Calculated properties

trigonal intermetallic Y2Rh3PdIn2 (space group P3m1, trigonal), neutral antisite palladium on the rhodium sublattice (Pd_Rh) (next to 3 In, 1 Pd, 3 Rh and 4 Y), 32-atom supercell; MGGAC; density of states within about 0.4 eV of the Fermi level 0.555 states/eV per atom
orthorhombic tantalum niobium nitride Ta6NbN7 (space group Amm2, orthorhombic), neutral nitrogen interstitial (N_i), 28-atom supercell; HISS; density of states within about 0.4 eV of the Fermi level 0.114 states/eV per atom
rhombohedral Ti3S2SeTe3 (space group R3, rhombohedral); MS-B86bl; density of states within about 0.4 eV of the Fermi level 0.458 states/eV per atom
TaRe3S4Te4 (space group R3m), P substituting for Te (next to 3 Re), 1 in 16; DFT-LDA; density of states within about 0.4 eV of the Fermi level 0.398 states/eV per atom
orthorhombic tin germanide SnGe7 (space group Imm2, orthorhombic), neutral vacancy on the germanium sublattice (V_Ge) (site 5 of 7), 32-atom supercell; GFN1-xTB (tight binding); density of states within about 0.4 eV of the Fermi level 0.282 states/eV per atom
orthorhombic intermetallic Ta3NbW4 (space group Pmmm, orthorhombic); HSE06 hybrid DFT; density of states within about 0.4 eV of the Fermi level 0.646 states/eV per atom
hexagonal Li6AgPdGa4Al6 (space group P-62m, hexagonal); DFT (PBEsol); density of states within about 0.4 eV of the Fermi level 0.284 states/eV per atom; shear modulus (Hill average) 35.60 GPa; Young's modulus (Hill average) 90.61 GPa; elastic constant C11 150.8 GPa; elastic constant C12 37.08 GPa; elastic constant C13 30.88 GPa
rhombohedral intermetallic Ba3Ag2 (space group R-3, rhombohedral); BLYP; density of states within about 0.4 eV of the Fermi level 0.904 states/eV per atom